Computed values

When the (100) surface of Mg4Rh3Cu [I4/mmm] (6.6 Å film) is calculated with r2SCAN meta-GGA, the mean nearest-neighbour (NN) spacing is 2.612 Å, the extent of the slab's atomic coordinates along the surface normal is 4.638 Å and the minimum nearest-neighbour distance is 2.558 Å.
We ran GGA-PBEsol on the (110) surface of CaYCu2Ga4 [Amm2] (7.1 Å thick film) (remark: doubtful) and found that its average DOS within approximately ±0.2 eV of the Fermi level is 0.385 states/eV per atom.
When HfVGaN [P-3m1] is calculated with MS-B86bl, the average DOS within approximately ±0.4 eV of the Fermi level is 0.494 states/eV per atom.
We ran PET-OMat-S (machine-learned potential) on TaNbVW [F-43m] and found that its average volume per atom is 17 A^3/atom.
We ran HISS on the (100) surface of Ta5Au [Cmmm] (3.4 Å thick film) and found that its calculated VBM–CBM gap is 0.0 eV.
We ran DD-RSH-CAM on elpasolite Rb2NaCuF6 and found that its calculated VBM–CBM gap is 8.7 eV.
When the (0001) surface of IrZn2Ge [P63/mmc] (8.2 Å thick film) is calculated with r2SCAN meta-GGA, the E_surf is 1.2 J/m².
We ran r2SCAN meta-GGA on the (10-10) surface of CsVI3 [P63/mmc] (20.7 Å thick film) (remark: not the ground state) and found that its electron affinity χ is 2.3 eV.
When V6Mo [P-1] is calculated with PBEsol+DMFT, the calculated VBM–CBM gap is 0.0 eV.
We ran GGA-PBEsol on the (11-20) surface of PbSnPo2 [R-3m] (9.2 Å thick film) and found that its valence band maximum below the vacuum level is 4.4 eV.
We ran v2-sregTM on MgNi4P2 [P42/mnm] and found that its average DOS within approximately ±0.4 eV of the Fermi level is 0.537 states/eV per atom.
We ran GGA-PBEsol on Au substituting for Ni in Fe4NiAl5 [P4/mmm] (1 in 4) and found that its average DOS within approximately ±0.4 eV of the Fermi level is 0.914 states/eV per atom, its degree of spin polarisation around EF is -44.53 % and its largest single-site spin moment (m_max) is 1.160 μ_B.
When a neutral Ga-on-Al antisite (next to 2 Al and 10 Ga) in Ga7Al3 [P-1] (30-atom cell, Ga-rich) is calculated with vdW-DF2 (remark: doubtful: it includes the strain energy of another functional's geometry), the defect formation enthalpy ΔHf is 1.0 eV.
When Cd4ZnSTe4 [R3m] is calculated with PET-OMAD-S (machine-learned potential), the elastic stiffness c44 is 13.12 GPa, the Voigt-Reuss-Hill Poisson ratio ν_VRH is 0.344, the isotropic aggregate VP is 3.371 km s⁻¹, the polycrystalline transverse sound velocity is 1.644 km s⁻¹ and the Debye temperature from elastic constants is 175.1 K.
We ran GGA-PBEsol on the (100) surface of HfPdGa2 [Pnma] (6.5 Å thick film) and found that its E_surf is 1.8 J/m².
We ran optB86b-vdW on substitutional silver on the rhodium site (site 1 of 5) in FeIr3Rh12 [P4/mmm] (Ag doping level: 4.17%) and found that its average DOS within approximately ±0.4 eV of the Fermi level is 1.279 states/eV per atom, its degree of spin polarisation around EF is 0.72 %, its total spin magnetic moment of the cell is 7.177 μ_B and its largest single-site spin moment (m_max) is 2.967 μ_B.
When the (10-10) surface of Sc3Pt2Sn3 [P-62m] (6.4 Å thick film) is calculated with SOGGA, the average DOS within approximately ±0.2 eV of the Fermi level is 0.616 states/eV per atom.
We ran PBEsol+DMFT on substitutional gallium on the aluminum site in Co3Al2Si [P4/mmm] (on 1 of 8 sublattice sites) and found that its maximum dynamically screened moment of a d shell in the paramagnetic state is 0.271 μ_B and its max. instantaneous d moment is 1.330 μ_B.
When Mg4Au2In [R-3m] is calculated with MACE-MPA-0 (machine-learned potential), the elastic stiffness c44 is 17.79 GPa, the Voigt-Reuss-Hill Poisson ratio ν_VRH is 0.332, the isotropic aggregate VP is 3.150 km s⁻¹, the polycrystalline transverse sound velocity is 1.581 km s⁻¹ and the Debye temperature from elastic constants is 191.9 K.
When substitutional rhenium on the aluminum site in CuAl2O4 [Fd-3m] (on 1 of 8 sublattice sites) is calculated with r2SCAN meta-GGA (remark: doubtful), the substitution energy E_sub is 4.3 eV.
We ran SevenNet-0 (machine-learned potential) on the (110) surface of Pt2Ni3Al5 [P4/mmm] (6.3 Å film) and found that its E_surf is 1.2 J/m².
When cubic perovskite SrFeO3 is calculated with GGA-PBEsol, the average volume per atom is 11 A^3/atom.
When substitutional bismuth on the indium site (11-fold site) in Ni2In3 [P-3m1] (on 1 of 18 sublattice sites) is calculated with r2SCAN meta-GGA (remark: doubtful: the average over energy may be far from the value at the Fermi level itself, and can even change the other way), the average DOS within approximately ±0.4 eV of the Fermi level is 0.334 states/eV per atom.
We ran GGA-PBEsol on a neutral palladium vacancy (10-fold site) in Ti3Co2Pd2As4 [Pm] (33-atom cell, μi = μi(pure element)) and found that its defect formation enthalpy ΔHf is 1.1 eV.
When a neutral silver vacancy (site 1 of 3) in BaAg12 [C2/m] (supercell size: 26 atoms, chemical potential limit: Ba-rich) is calculated with BEEF-vdW (remark: doubtful: it includes the strain energy of another functional's geometry), the defect formation enthalpy ΔHf is 0.4 eV.
When Ti2Pt2GaSb [I-42d] is calculated with PET-OMat-S+D3(BJ) (machine-learned potential), the B0 is 148 GPa.
We ran r2SCAN meta-GGA on HfGeO4 [P4/nbm] (remark: doubtful: two programs disagree under PBEsol) and found that its refractive index at 193 nm is 2.637 and its 193 nm extinction coefficient is 0.684.
We ran r2SCAN meta-GGA on a neutral magnesium vacancy in Mg2HfO4 [Fd-3m] (28 atoms per supercell) and found that its total spin magnetic moment of the cell is 2 μ_B and its largest single-site spin moment (m_max) is 0.363 μ_B.
When Cu substituting for Pd in Zr3PtPd2Al3 [P31m] (1 in 6) is calculated with GGA-PBEsol, the average DOS within approximately ±0.4 eV of the Fermi level is 0.673 states/eV per atom.
We ran r2SCAN meta-GGA on the (100) surface of CaNi2O5 [Pmmn] (5.4 Å thick film) and found that its E_surf is 0.8 J/m².
We ran r2SCAN+SOC on a neutral W vacancy in Zr2WSi2 [P4/mbm] (30-atom cell) and found that its average DOS within approximately ±0.4 eV of the Fermi level is 0.367 states/eV per atom.
When Ca3MgO12 [C2] is calculated with MACE-MPA-0+D3(BJ) (machine-learned potential), the B0 is 94 GPa.